DFT results

The Be-Fe pair (Be_Ga–Fe_Ga) in monoclinic Ga2O3 (charge 0, at a 6-fold site of Ga and a 4-fold site of Ga, C1 symmetry, local vibrational mode: the highest of 2) was studied in DFT (r2SCAN) (remark: its lab check passed, but had no case like this), where its ω_harm equals 898 cm-1.

the bcc W Σ3 (111)[1-10] symmetric tilt GB with Si at the boundary (interstitial site, solute coverage 2.87 atoms/nm²) was studied in PBEsol with spin–orbit coupling + Landauer transport (remark: the same calculation in r2SCAN missed its lab check on pure metals' clean boundaries; may not be converged), where its increase in resistance-area product over the clean boundary equals -0.070 fΩ m², its specific resistance equals 1.38 fΩ m², its average probability of electron reflection equals 52.2 % and its areal Landauer conductance equals 0.3789 ×10¹⁵ S/m².